| Formula | Symmetry | Functional | Heat of formation [eV atom⁻¹] | expt. |
|---|---|---|---|---|
| Nb2CS MAX phase | P63/mmc | r2SCAN | -0.9 | - |
| BaH<sub>6</sub>Pt | R-3m, no. 166 | r2SCAN | -0.5 | - |
| CoOs3 | P-6m2 | r2SCAN | 0.1 | - |
| Co<sub>3</sub>Fe<sub>2</sub>Si | P-3m1, no. 164 | r2SCAN | -0.3 | - |
| C | Fd-3m | r2SCAN | 0.1 | formation enthalpy 1.9 kJ/mol (diamond, 298 K, calorimetry) |
| Cs<sub>2</sub>HgSe<sub>4</sub>Sn | I-42m, no. 121 | r2SCAN | -0.9 | - |
| BaClO<sub>2</sub>Sb | Cmcm, no. 63 | r2SCAN | -2.3 | - |
| defect chalcopyrite Ga<sub>2</sub>MnSe<sub>4</sub> | - | r2SCAN | -0.8 | - |
| Cu2MgO2 | I41/amd | r2SCAN | -1.2 | - |
| Ba<sub>2</sub>CaI<sub>6</sub> | P2<sub>1</sub>/c, no. 14 | r²SCAN+rVV10 | -2.0 | - |
| GaIS | Pnnm, no. 58 | optB86b-vdW | -0.6 | - |
| GeMgN<sub>2</sub> | I-42d, no. 122 | r2SCAN | -0.7 | - |
| Cu2MnSiTe4 | I-42m | r2SCAN | -0.2 | - |
| NaO<sub>7</sub>V<sub>3</sub> | P1, no. 1 | HSE06 | -2.5 | - |
| AsBrS<sub>5</sub> | P1, no. 1 | r²SCAN+rVV10 | -0.1 | - |
| PS<sub>4</sub>Y | I4<sub>1</sub>/acd, no. 142 | HSE06 | -1.2 | - |
| ZrIrBi | F-43m | r2SCAN | -0.8 | - |
| BiGeTe<sub>3</sub> | R-3, no. 148 | r²SCAN+rVV10 | -0.2 | - |
| CaGe<sub>3</sub> | I4/mmm, no. 139 | r2SCAN | -0.3 | - |
| Ge<sub>6</sub>Ru<sub>7</sub>Sc<sub>4</sub> | Im-3m, no. 229 | r2SCAN | -0.7 | - |
| MnNi<sub>6</sub>Zn | P4/mmm, no. 123 | r2SCAN | -0.2 | - |
| B2 CaHg | - | r2SCAN | -0.6 | formation enthalpy -114 kJ/mol (298 K, Knudsen effusion mass spectrometry) |
| C40 CrSi2 | P6222 | r2SCAN | -0.2 | formation enthalpy -24 kcal/mol (C40) |
| Br<sub>4</sub>TeTl<sub>2</sub> | I4/mmm, no. 139 | r²SCAN+rVV10 | -0.7 | - |
| AsF<sub>6</sub>K | R-3, no. 148 | r2SCAN | -2.6 | - |
| Cu2MgSnTe4 | I-42m | r²SCAN+rVV10 | -0.4 | - |
| AgInSnS4 | Imma | r2SCAN | -0.6 | - |
| MoO2 | Pnma | r²SCAN+U | -2.0 | MoO2 (P21/c): formation enthalpy -139.5 kcal/mol, or -2.016 eV/atom (298 K) |
| AgCs<sub>2</sub>NbTe<sub>4</sub> | Fddd, no. 70 | r²SCAN+rVV10 | -0.8 | - |
| Mo<sub>6</sub>PbSe<sub>8</sub> | R-3, no. 148 | r2SCAN | -0.6 | - |
| Ag<sub>5</sub>Se<sub>3</sub> | P-1, no. 2 | r2SCAN | -0.1 | - |
| AlNi<sub>4</sub> | I4/m, no. 87 | r2SCAN | -0.3 | - |